DFT results

Crystal, Space group, System, Theory, Remark, Result
TaNb2Ir, P42/mmc, "neutral N interstitial, 32-atom cell, from the pure elements", LDA, doubtful: it includes the strain energy of another functional's geometry, defect formation energy -1.07 eV
YbHg3, "P63/mmc, No. 194", "(10-10) face, 11.2 Å film", mBEEF, doubtful, density of states within about 0.2 eV of the Fermi level 0.379 states/eV per atom
LaHfRh2, "P4/mmm, No. 123", "(110) face, 4.6 Å film", TM, -, work function 3.31 eV
Pd5Se, "C2/m, No. 12", "(100) face, 15.4 Å film", r2SCAN, -, density of states within about 0.2 eV of the Fermi level 0.879 states/eV per atom